Computed values

an A-type CoSi2 contact on silicon doped to 3 × 10²⁰ cm⁻³ with 1/3 monolayer of boron in atomic plane 2 was studied in VASP (PBE), where its energy depth of EF within the slab's own electronic bands equals 0.00 eV, its log₁₀(n-type contact resistivity ρc) equals -9.03 Ω cm² and its log₁₀ ρc (p-type) equals -8.95 Ω cm².